DFT results

r²SCAN+rVV10 run on freestanding Hf0.5Zr0.5O2 membrane with (-111) faces and 5 cation layers, derived from the monoclinic P21/c polymorph, Hf and Zr on alternating planes, each surface covered with 1 HF per 44 Å² cell (remark: not checked against measurements; sensitive to the arrangement of H) finished: spacing between cation layers 1 and 2 (counted from the face with the higher vacuum level) = 3.121 Å, spacing between cation layers 2 and 3 (counted from the face with the higher vacuum level) = 3.142 Å, spacing between cation layers 3 and 4 (counted from the face with the higher vacuum level) = 3.143 Å, spacing between cation layers 4 and 5 (counted from the face with the higher vacuum level) = 3.130 Å
r²SCAN+rVV10 run on a free-standing (112) film of 8 cation layers cut from tetragonal (P42/nmc) HfO2, indexed on a 3.6 × 3.6 × 5.2 Å cell, with 3 × (O replaced by 2 F) on each face per 36 Å² cell (remark: not checked against measurements; the film left that phase as it relaxed, and what it became depends on the search) finished: spacing between cation layers 1 and 2 (counted from the surface, mean of both faces) = 1.732 Å, spacing between cation layers 2 and 3 (counted from the surface, mean of both faces) = 1.964 Å, spacing between cation layers 3 and 4 (counted from the surface, mean of both faces) = 1.909 Å, spacing between cation layers 4 and 5 (counted from the surface, mean of both faces) = 1.801 Å
r²SCAN+rVV10 run on freestanding ZrO2 membrane with (011) faces and 4 cation layers, derived from the monoclinic P21/c polymorph, no adsorbates (remark: not checked against measurements) finished: spacing between cation layers 1 and 2 (counted from the surface, mean of both faces) = 1.219 Å, spacing between cation layers 2 and 3 (counted from the surface, mean of both faces) = 2.407 Å